Computed values

Q: What does r2SCAN+rVV10 give for the ligand transfer O* + Hhfac → O-H* + hfac*, which hands hfac to a top Zr atom (originally bonded to 6 O) on clean (1̄11)-oriented slab of monoclinic ZrO₂ (periodic surface cell, 1.33 nm² in area)?
A: The d_O-Zr (new bond, product) is 2.26 Å and the d_H-O (new bond, product) is 0.97 Å.